First-principles data

Calculations on an O atom (bonded to 1 In and 2 Ga; 2.93 Å from the defect) at an O vacancy holding two H (charge +2; as one H on metal and a hydroxyl; the missing O was bonded to 3 In and 1 Zn; nearest metals In at 2.0 Å, In at 2.3 Å, In at 2.4 Å, Zn at 2.4 Å and Zn at 3.0 Å) in amorphous InGaZnO4 with r2SCAN (remark: not checked against measurements; a learned potential made the glass; without the cell's charged background, about 0.2 eV higher per unit of positive charge; with the core hole its sign may differ) yield an initial-state contribution to the O 1s binding energy shift from the average over O atoms in the defect-free film of -0.11 eV and a change in the atom's initial-state O 1s binding energy on introducing the defect of 0.05 eV.
With r2SCAN, we obtain for an O atom (bonded to 2 In and 2 Zn; 2.50 Å from the defect) at interstitial H (charge -1; as H on metal; nearest metals Zn at 1.8 Å, In at 1.9 Å, Zn at 2.9 Å, Ga at 3.0 Å and Zn at 3.2 Å) in amorphous In-Ga-Zn-O (In:Ga:Zn = 1:1:2) (remark: not checked against measurements; a learned potential made the glass; usually not the lowest form at this charge; without the cell's charged background, about 0.2 eV higher per unit of positive charge; with the core hole its sign may differ) an initial-state contribution to the O 1s binding energy shift from the average over O atoms in the defect-free film of -0.15 eV and a change in the atom's initial-state O 1s binding energy on introducing the defect of -0.29 eV.
With r2SCAN, we obtain for an O atom (bonded to 2 In and 1 Ga; 2.90 Å from the defect) at an O vacancy (charge 0; the missing O was bonded to 3 Ga; nearest metals Ga at 1.5 Å, Ga at 1.7 Å, Ga at 2.5 Å, In at 3.0 Å and Ga at 3.3 Å) in amorphous In-Ga oxide (In:Ga = 1:1) (remark: not checked against measurements; a learned potential made the glass; with the core hole its sign may differ) an initial-state contribution to the O 1s binding energy shift from the average over O atoms in the defect-free film of -0.04 eV and a change in the atom's initial-state O 1s binding energy on introducing the defect of 0.07 eV.
Calculations on an O atom (bonded to 3 In; 3.09 Å from the defect) at interstitial H (charge -1; as a hydroxyl; nearest metals Zn at 2.5 Å, In at 2.6 Å, In at 2.6 Å, Zn at 2.9 Å and Ga at 3.0 Å) in amorphous In-Ga-Zn-O (In:Ga:Zn = 2:2:1) with r2SCAN (remark: not checked against measurements; a learned potential made the glass; metals trap two of the electrons, and in HSE06 such forms are almost never as stable as charge +1; includes a lasting rearrangement of the glass; without the cell's charged background, about 0.2 eV higher per unit of positive charge; with the core hole its sign may differ) yield an initial-state contribution to the O 1s binding energy shift from the average over O atoms in the defect-free film of -0.52 eV and a change in the atom's initial-state O 1s binding energy on introducing the defect of -0.30 eV.
With r2SCAN, we obtain for an O atom (bonded to 1 In, 1 Ga and 1 Zn; 2.28 Å from the defect) at an O vacancy (charge +2; the missing O was bonded to 3 Ga; nearest metals Ga at 1.9 Å, Ga at 1.9 Å, Ga at 2.4 Å, Zn at 2.7 Å and Zn at 3.1 Å) in amorphous In-Ga-Zn oxide (In:Ga:Zn = 1:3:2) (remark: not checked against measurements; a learned potential made the glass; without the cell's charged background, about 0.2 eV higher per unit of positive charge; with the core hole its sign may differ) an initial-state contribution to the O 1s binding energy shift from the average over O atoms in the defect-free film of 0.22 eV and a change in the atom's initial-state O 1s binding energy on introducing the defect of 0.50 eV.
Calculations on an O atom (bonded to 4 In; 3.34 Å from the defect) at interstitial H (charge -1; as a hydroxyl; nearest metals Zn at 2.5 Å, Zn at 2.6 Å, In at 2.6 Å, In at 2.8 Å and Ga at 2.8 Å) in amorphous In-Ga-Zn-O (In:Ga:Zn = 2:1:1) with r2SCAN (remark: not checked against measurements; a learned potential made the glass; metals trap two of the electrons, and in HSE06 such forms are almost never as stable as charge +1; includes a lasting rearrangement of the glass; without the cell's charged background, about 0.2 eV higher per unit of positive charge; with the core hole its sign may differ) yield an initial-state contribution to the O 1s binding energy shift from the average over O atoms in the defect-free film of -0.17 eV and a change in the atom's initial-state O 1s binding energy on introducing the defect of 0.06 eV.
With r2SCAN, we obtain for an O atom (bonded to 1 In, 1 Ga and 2 Zn; 3.56 Å from the defect) at an O vacancy holding one H (charge +1; as H on metal; the missing O was bonded to 2 In and 2 Ga; nearest metals Ga at 1.8 Å, Ga at 2.1 Å, In at 2.5 Å, In at 2.5 Å and Zn at 3.2 Å) in amorphous In-Ga-Zn oxide (In:Ga:Zn = 4:2:3) (remark: not checked against measurements; a learned potential made the glass; without the cell's charged background, about 0.2 eV higher per unit of positive charge; with the core hole its sign may differ) an initial-state contribution to the O 1s binding energy shift from the average over O atoms in the defect-free film of -0.05 eV and a change in the atom's initial-state O 1s binding energy on introducing the defect of 0.09 eV.
With r2SCAN, we obtain for an O atom (bonded to 4 Ga; to 3 Ga without the defect; 2.34 Å from the defect) at interstitial H (charge -1; as H on metal; nearest metals Ga at 1.7 Å, Ga at 2.0 Å, Ga at 2.2 Å, Ga at 2.7 Å and Ga at 2.9 Å) in a-GaZnO (Ga:Zn = 5:1) (remark: not checked against measurements; a learned potential made the glass; usually not the lowest form at this charge; without the cell's charged background, about 0.2 eV higher per unit of positive charge; with the core hole its sign may differ) an initial-state contribution to the O 1s binding energy shift from the average over O atoms in the defect-free film of -0.49 eV and a change in the atom's initial-state O 1s binding energy on introducing the defect of -0.28 eV.